Simulation summary

compound  space group  functional  formation energy per atom [eV atom⁻¹]  measured
orthorhombic Sb2OF4  Imm2  r2SCAN+D3  -2.2  -
rhombohedral ordered InSe0.5S0.5  R-3m  PBE  -0.4  -
inverse perovskite barium lithium fluoride  -  r2SCAN+rVV10  -3.9  -
BiPtNbO5  Pm  r2SCAN+rVV10  -1.8  -
cubic La4As3  I-43d  r2SCAN+rVV10  -1.6  -
orthorhombic LiLaSn2  Cmcm  r²SCAN  -0.7  -
tetragonal copper iron disulfide (CuFeS2)  P-4m2  r2SCAN+rVV10  -0.5  CuFeS2 (tetragonal, I-42d): formation enthalpy = -0.4933 eV/atom (298 K)
orthorhombic CsWO2F3  Ima2  r²SCAN  -2.8  -